Crystal  Space group  Case  Method  Average nearest-neighbor distance [Å]  Film thickness t from the outermost nuclear positions [Å]  min. internuclear distance [Å]
Ti2Ir  No. 139  (100) facet, 7.6 Å slab  r²SCAN  2.605  6.059  2.548
LaYCu2O4  No. 164  (11-20) facet, 7.3 Å slab  HSE06  1.908  5.521  1.794